Simulation summary

| compound | system | theory | remark | result |
|---|---|---|---|---|
| gaseous RhFCl2 | name: dichlorofluororhodium | ωB97M-V//ωB97X-D3(BJ) | not checked against measurements; a ground state's spin is unsure | first adiabatic ionization energy 10.65 eV; adiabatic electron affinity 4.01 eV; E(neutral) − E(anion) at the anion's equilibrium geometry 4.88 eV |
| gaseous PMe(OtBu) | name: (tert-butoxo)(methyl)phosphorus | ωB97M-V//ωB97X-D3(BJ) | not checked against measurements | first adiabatic ionization energy 6.66 eV |
| gaseous Se(iPr)2 | name: diisopropylselenium | PBE0-D3(BJ)//ωB97X-D3(BJ) | not checked against measurements | first adiabatic ionization energy 7.74 eV |
| gaseous Ga(NEt2) | name: (diethylamido)gallium | CCSD(T)//ωB97X-D3(BJ) | not checked against measurements | first adiabatic ionization energy 7.36 eV |
| gaseous RuH2(CO) | name: carbonyldihydridoruthenium | PBE0-D3(BJ)//ωB97X-D3(BJ) | not checked against measurements; a ground state's spin is unsure | AIE (cation rearranges) 8.11 eV |
| gaseous VCl3I | name: trichloroiodovanadium | B2GP-PLYP-D3(BJ)//ωB97X-D3(BJ) | not checked against measurements | first adiabatic ionization energy 7.96 eV; adiabatic electron affinity 3.63 eV |
| gaseous Ga(NHMe) | name: (methylamido)gallium | PBE0-D3(BJ)//ωB97X-D3(BJ) | not checked against measurements | first adiabatic ionization energy 7.73 eV |
| gaseous AlMe2(NEt2) | name: (diethylamido)dimethylaluminium | r²SCAN-D4//ωB97X-D3(BJ) | not checked against measurements | first adiabatic ionization energy 7.17 eV |
| gaseous PtMe | name: methylplatinum | B2GP-PLYP-D3(BJ)//ωB97X-D3(BJ) | not checked against measurements; lacks the spin-orbit correction | first adiabatic ionization energy 8.84 eV |
| gaseous NiH(acac) | name: (acetylacetonato)hydridonickel | B2GP-PLYP-D3(BJ)//ωB97X-D3(BJ) | not checked against measurements; spin-contaminated | first adiabatic ionization energy 8.55 eV |
| gaseous FeI(CO)3 | name: tricarbonyliodoiron | ωB97M-V//ωB97X-D3(BJ) | not checked against measurements; far from the other functionals; a ground state's spin is unsure | first adiabatic ionization energy 7.53 eV |
| gaseous C4F6 (SMILES FC1(F)[C]C(F)(F)C1(F)F) | - | ωB97M-V//ωB97X-D3(BJ) | not checked against measurements | AIE (cation rearranges) 6.85 eV |
| gaseous In(NiPr2) | name: (diisopropylamido)indium | ωB97M-V//ωB97X-D3(BJ) | not checked against measurements | first adiabatic ionization energy 6.66 eV |
| gaseous MoBr5 | name: molybdenum pentabromide | PBE0-D3(BJ)//ωB97X-D3(BJ) | not checked against measurements; a ground state's spin is unsure | first adiabatic ionization energy 8.75 eV |
| gaseous LaEtCl | name: chloro(ethyl)lanthanum | ωB97M-V//ωB97X-D3(BJ) | not checked against measurements | first adiabatic ionization energy 5.18 eV |
| gaseous ZnMe(CF3) | name: methyl(trifluoromethyl)zinc | r²SCAN-D4//ωB97X-D3(BJ) | not checked against measurements | first adiabatic ionization energy 9.43 eV; adiabatic electron affinity 0.23 eV; E(neutral) − E(anion) at the anion's equilibrium geometry 1.23 eV |
| gaseous MoCl4(NEt2) | name: tetrachloro(diethylamido)molybdenum | r²SCAN-D4//ωB97X-D3(BJ) | not checked against measurements; the ion is at best metastable | first adiabatic ionization energy 7.85 eV |
| gaseous CoMe2 | name: dimethylcobalt | CCSD(T)//ωB97X-D3(BJ) | not checked against measurements | first adiabatic ionization energy 7.66 eV; adiabatic electron affinity 1.47 eV; E(neutral) − E(anion) at the anion's equilibrium geometry 1.32 eV |
| gaseous ZrFCl | name: chlorofluorozirconium | PBE0-D3(BJ)//ωB97X-D3(BJ) | not checked against measurements | first adiabatic ionization energy 7.22 eV; electron affinity (vertical) 1.05 eV |
| gaseous CClBr2 | name: dibromochloromethyl radical | B2GP-PLYP-D3(BJ)//ωB97X-D3(BJ) | - | first adiabatic ionization energy 7.82 eV |
| gaseous CH3CHCl | - | ωB97M-V//ωB97X-D3(BJ) | not checked against measurements | first adiabatic ionization energy 7.75 eV |
| gaseous TaCl3(OCH2CF3) | name: trichloro(2,2,2-trifluoroethoxo)tantalum | ωB97M-V//ωB97X-D3(BJ) | not checked against measurements | first adiabatic ionization energy 6.76 eV |
| gaseous NHF | name: fluorohydridonitrogen | CCSD(T)//ωB97X-D3(BJ) | not checked against measurements; a ground state's spin is unsure; spin-contaminated | first adiabatic ionization energy 11.72 eV |
| gaseous AsMe(NCO) | name: (isocyanato)(methyl)arsenic | ωB97M-V//ωB97X-D3(BJ) | not checked against measurements | first adiabatic ionization energy 7.90 eV |
| gaseous PtF | name: platinum monofluoride | r²SCAN-D4//ωB97X-D3(BJ) | not checked against measurements; includes a large, rough spin-orbit shift; a ground state's spin is unsure | first adiabatic ionization energy 9.79 eV |
| gaseous CoF3 | name: cobalt trifluoride | ωB97M-V//ωB97X-D3(BJ) | not checked against measurements; a ground state's spin is unsure | first adiabatic ionization energy 13.33 eV |
| gaseous V(O)Me3 | name: trimethyloxovanadium | B2GP-PLYP-D3(BJ)//ωB97X-D3(BJ) | not checked against measurements | AIE (cation rearranges) 7.69 eV; electron affinity (vertical) 0.47 eV; adiabatic electron affinity 1.11 eV; E(neutral) − E(anion) at the anion's equilibrium geometry 1.42 eV |
| gaseous SiF2Br | name: bromodifluorosilyl radical | r²SCAN-D4//ωB97X-D3(BJ) | - | first adiabatic ionization energy 8.52 eV |
| gaseous CH3C(CH2)(CH3)CHO | - | ωB97M-V//ωB97X-D3(BJ) | not checked against measurements | AIE (cation rearranges) 6.64 eV |
| gaseous SiCl3Br | name: bromotrichlorosilane | r²SCAN-D4//ωB97X-D3(BJ) | - | first adiabatic ionization energy 10.60 eV |
| gaseous AsEt2 | name: diethylarsenic | r²SCAN-D4//ωB97X-D3(BJ) | - | first adiabatic ionization energy 7.44 eV |
| gaseous NiCl(cod) | name: chloro(1,5-cyclooctadiene)nickel | ωB97M-V//ωB97X-D3(BJ) | not checked against measurements; a ground state's spin is unsure | first adiabatic ionization energy 7.36 eV |